Calculated properties

formula & case & method & remark & result \\
\hline
clean Ru(0001) & reaction [C3H5O]* + HfCl4 → Cl* + [C3H5O]HfCl3* at a full inhibitor layer of acetone (bound by acetone → C3H5O* + ½ H2; 4.4 per nm²), 1.57 nm² surface unit cell & rev-vdW-DF2//r2SCAN+rVV10 & not checked against measurements; from a constrained structure, not a true saddle; the top may be a constrained point on the way into the layer & E$_{TS}$ relative to the separated reactants -0.14 eV \\
clean TiN(100) surface & reaction RuO4 → RuO3* + O* at a full inhibitor layer of methanethiol (bound by MeSH → CH3S* + ½ H2; 6.2 per nm²), 1.78 nm² surface unit cell & r2SCAN+rVV10 & not checked against measurements; from a constrained structure, not a true saddle; includes a rearrangement of the surface & E$_{TS}$ relative to the separated reactants -5.28 eV; ΔE‡ shift of the TS level by the inhibitor (inhibited − uninhibited, best site on each) 1.71 eV \\
clean Mo(110) & reaction MoO2Cl2 → MoOCl2* + O* at a full inhibitor layer of pyridine (bound by pyridine → C5H4N* + ½ H2; 4.6 per nm²), 1.54 nm² surface unit cell & r2SCAN+rVV10 & not checked against measurements; other bonds change too; the inhibitors move aside, over an unknown barrier; the top may be a constrained point on the way into the layer; the top may be too high & E$_{TS}$ relative to the separated reactants -0.90 eV; ΔE‡ shift of the TS level by the inhibitor (inhibited − uninhibited, best site on each) 4.26 eV \\
clean Cu(111) & reaction Hf(NMe2)4 → Hf(NMe2)3* + NMe2* (Hf(NMe2)4 = tetrakis(dimethylamido)hafnium) at a full inhibitor layer of isopropanol (bound by iPrOH → C3H7O* + ½ H2; 3.4 per nm²), less one molecule per cell,, 1.48 nm² surface unit cell & rev-vdW-DF2//r2SCAN+rVV10 & not checked against measurements; an unconfirmed saddle; the inhibitors move aside, over an unknown barrier & E$_{TS}$ relative to the separated reactants 0.71 eV; activation barrier relative to the adsorbed state 1.48 eV \\
clean W(110) & reaction [C4H9S]* + Mo(NtBu)2(NMe2)2 → NMe2* + [C4H9S]Mo(NtBu)2(NMe2) (Mo(NtBu)2(NMe2)2 = bis(tert-butylimido)bis(dimethylamido)molybdenum) at a full inhibitor layer of butanethiol (bound by BuSH → C4H9S* + ½ H2; 6.1 per nm²), 1.48 nm² surface unit cell & r2SCAN+rVV10 & not checked against measurements; an inhibitor lifts off the surface, over an unknown barrier; from a constrained structure, not a true saddle & E$_{TS}$ relative to the separated reactants 8.23 eV; activation barrier relative to the adsorbed state 8.81 eV \\
non-crystalline HfO$_2$ with 6.7 surface OH groups per square nanometer & reaction O-H* + HfCpCl3 → O-HfCl3* + CpH (HfCpCl3 = trichloro(cyclopentadienyl)hafnium) at a full inhibitor layer of acetylacetone (enol) (bound by Hacac + OH* → C5H7O2* + H2O; 3.3 per nm²), 1.19 nm² surface unit cell & rev-vdW-DF2//r2SCAN+rVV10 & not checked against measurements; a surface atom is drawn up, over an unknown barrier; an unconfirmed saddle; one patch of a glass that a learned potential made & E$_{TS}$ relative to the separated reactants 1.75 eV; ΔE‡ shift of the TS level by the inhibitor (inhibited − uninhibited, best site on each) 2.65 eV \\
wz-CoO(0001) with 5.7 bridging OH nm⁻², as a model of the native oxide on cobalt & reaction Ru(tmm)(CO)3 → Ru(tmm)(CO)2* + CO (Ru(tmm)(CO)3 = tricarbonyl(trimethylenemethane)ruthenium) at a full inhibitor layer of butanethiol (bound by BuSH + OH* → C4H9S* + H2O; 5.7 per nm²), 1.40 nm² surface unit cell & optB88-vdW//r2SCAN+rVV10 & not checked against measurements; a structure isn't fully relaxed; from a constrained structure, not a true saddle; this method nearly closes the oxide's gap & E$_{TS}$ relative to the separated reactants 7.18 eV; activation barrier relative to the adsorbed state 7.68 eV; ΔE‡ shift of the TS level by the inhibitor (inhibited − uninhibited, best site on each) 6.55 eV \\
hydroxylated rutile SnO$_2$ (110) slab with 4.7 terminal OH/nm² and 4.7 bridging OH/nm² & reaction O-H* + MoCl5 → O-MoCl4* + HCl at a full inhibitor layer of (dimethylamino)trimethylsilane (bound by SiMe3(NMe2) + H* → SiC3H9* + C2H7N; 2.3 per nm²), 1.29 nm² surface unit cell & rev-vdW-DF2//r2SCAN+rVV10 & not checked against measurements; a higher saddle may lie on the way; from a constrained structure, not a true saddle; sensitive to the slab's thickness & E$_{TS}$ relative to the separated reactants 1.90 eV; activation barrier relative to the adsorbed state 2.23 eV; ΔE‡ shift of the TS level by the inhibitor (inhibited − uninhibited, best site on each) 2.81 eV \\
non-crystalline SiO$_2$ with 4.1 surface OH groups per square nanometer & reaction O-[C10H23Si]* + HfCp(NMe2)3 → O-Hf(C5H5)(NMe2)2* + [C10H23Si]NMe2 (HfCp(NMe2)3 = (cyclopentadienyl)tris(dimethylamido)hafnium) at a full inhibitor layer of (dimethylamino)dimethyl(octyl)silane (bound by SiMe2(nOct)(NMe2) + H* → SiC10H23* + C2H7N; 2.8 per nm²), less one molecule per cell,, 1.45 nm² surface unit cell & ωB97M-V//r2SCAN+rVV10 & not checked against measurements; one patch of a glass that a learned potential made; the reference layer relaxed to a lower form; the slab has a lower form & E$_{TS}$ relative to the separated reactants 1.64 eV; activation barrier relative to the adsorbed state 2.63 eV; ΔE$_{rxn}$ (separated reactants → adsorbed products) 0.42 eV; reaction energy from the separated reactants to the separated products -0.02 eV \\